Calculated properties

[r2SCAN+SOC] CsC2N5 (0 0 1) (C2/c), 6.0 Å thick film (remark: doubtful: it includes the strain energy of another functional's geometry): surface energy σ = 0.08 J/m^2
[DFT (r2SCAN)] Ti2CrCo (1 1 0) (P4/mmm), 6.3 Å thick film (remark: doubtful): total magnetic moment per atom = 0.62 Bohr magnetons per atom